Formula  Space group  Case  Method  Result
Au2CdGeS4  Pmn21  -  PET-OMat-S (machine-learned potential)  compression modulus 12 GPa
hexagonal CaSb  P63/mmc  (0001) plane strained biaxially by +3%  TPSSh  mean in-plane stress (negative in compression) 2.229 GPa